## cubic La6In2NF (No. 225), germanium dopant on an indium site (Ge_In), 1-in-8 replacement
r²SCAN+SOC results
N(E) within ~0.4 eV of E_F: 0.727 states/eV per atom

## tetragonal RuPtNi2Al4 (No. 123), neutral nickel monovacancy (V_Ni) (site 1 of 2), 32 atoms per supercell, pure elements as reference
hybrid DFT (HSE06) results
remark: doubtful: it includes the strain energy of another functional's geometry
formation energy: 0.8 eV

## trigonal GaAl5P6 (No. 157)
TASK results
theoretical maximum gap around the Fermi energy: 2.575 eV
theoretical E_LUMO − E_HOMO: 2.575 eV

## trigonal Ti2C (No. 164), neutral carbon monovacancy (V_C), 27-atom supercell, Ti-rich conditions
DFT (r2SCAN) results
formation energy: 0.6 eV